Computed values

[optB86b-vdW on r2SCAN geometries] WC (space group P-6m2), Sb migration by the vacancy mechanism, on W's site, paired with a vacancy of W (remark: not checked against measurements; activation energies built on it missed their lab check): barrier to migration parallel to the (001) plane = 4.12 eV, Em (3D), upper bound = 4.16 eV, E_saddle,max (solute hops) − E_min (solute–vacancy pair) = 1.03 eV
[RPBE on r2SCAN geometries] hafnium monocarbide (space group Fm-3m), Sn diffusing by the vacancy mechanism, on the Hf sublattice, in a pair with one Hf vacancy (remark: not checked against measurements; a lower resting form isn't counted; a lower path may be missing; activation energies built on it missed their lab check): activation energy for migration in three dimensions = 5.34 eV, E_saddle,max (solute hops) − E_min (solute–vacancy pair) = 2.01 eV
[RPBE] diffusion of the pair of substitutional As and a vacancy on Si sites along the (131) twin boundary in C54 TiSi2, a shortest, c longest (remark: not checked against measurements): ΔEm ([10-1]) = 1.56 eV, in-plane hopping barrier perpendicular to [10-1] = 1.61 eV, lowest-direction migration energy relative to bulk = 0.86 eV, migration barrier in the easiest direction minus the bulk's, plus the segregation energy = -0.32 eV
[PBEsol] periclase (magnesia), diffusion of interstitial Pt, path: the lowest for long-range travel, charge +2 (remark: not checked against measurements): diffusion barrier = 0.77 eV, volume of migration, defined as +∂Em/∂p = -1.0 Å³, minimum ∂Em/∂ε_biax over orientations, (001) plane, tensile strain positive = -78 meV/%, maximum ∂Em/∂ε_biax over orientations, (001) plane, tensile strain positive = 88 meV/%, smallest signed change in migration barrier per unit tensile strain over all orientations, uniaxial stress along [110] = -43 meV/%, max. dE_m/dε over orientations (uniaxial stress ∥ [110], tensile ε > 0) = 108 meV/%
[RPBE on r2SCAN geometries] AlOs (space group Pm-3m), Rh diffusing by the vacancy mechanism, on the Os sublattice, in a pair with one Os vacancy (remark: not checked against measurements; activation energies built on it missed their lab check): activation energy for migration in three dimensions = 2.83 eV, E_saddle,max (solute hops) − E_min (solute–vacancy pair) = 2.29 eV
[optB86b-vdW on r2SCAN geometries] RuSi (space group Pm-3m), Cd migration by the vacancy mechanism, on Ru's site, paired with a vacancy of Ru (remark: not checked against measurements; activation energies built on it missed their lab check): activation energy for migration in three dimensions = 3.41 eV, E_saddle,max (solute hops) − E_min (solute–vacancy pair) = 3.45 eV
[RPBE on r2SCAN geometries] iridium monosilicide (space group Pnma), Cu diffusing by the vacancy mechanism, Si-substitutional, in a pair with V_Si, axes chosen so that c > a > b (remark: not checked against measurements; activation energies built on it missed their lab check): migration barrier Em (∥ [010]) = 0.68 eV, Em (3D), upper bound = 1.54 eV, E_saddle,max (solute hops) − E_min (solute–vacancy pair) = 0.34 eV
[optB86b-vdW on r2SCAN geometries] niobium diboride (space group P6/mmm), diffusion of interstitial W (remark: not checked against measurements; a lower path may be missing): barrier to migration parallel to the (001) plane = 2.11 eV, activation energy for migration in three dimensions = 2.66 eV, formation energy of the highest transition state for W migration, referenced to bulk W = 12.33 eV, interstitial migration energy Em along a path that never takes a substitutional site = 1.29 eV
[HSE06] o-hafnium dioxide (space group Pca2_1), diffusion of interstitial Co, path: the lowest for long-range travel along one line, charge 0 (remark: a loosely converged saddle; not checked against measurements): diffusion barrier = 1.62 eV, volume of migration, defined as +∂Em/∂p = 5.3 Å³
[PBEsol on r2SCAN geometries] Ti3SiC2 (space group P63/mmc), Pd migration by the vacancy mechanism, on Si's site, paired with a vacancy of Si (remark: not checked against measurements; activation energies built on it missed their lab check): barrier to migration parallel to the (001) plane = 0.79 eV, E_saddle,max (solute hops) − E_min (solute–vacancy pair) = 0.25 eV
[r2SCAN] diffusion of the interstitial H along the Σ5 (310)[001] symmetric tilt grain boundary in diamond-cubic Si, q = -1 (remark: not checked against measurements; no finite-size charge correction; a filled level lies in the conduction band, so the defect's own charge may not be the cell's): ΔEm ([1-30]) = 0.88 eV, lowest-direction migration energy relative to bulk = 0.11 eV
[r2SCAN] Al3Sc (space group Pm-3m), Be migration by the vacancy mechanism, on Al's site, paired with a vacancy of Al (remark: not checked against measurements; activation energies built on it missed their lab check): activation energy for migration in three dimensions = 1.11 eV, E_saddle,max (solute hops) − E_min (solute–vacancy pair) = 1.02 eV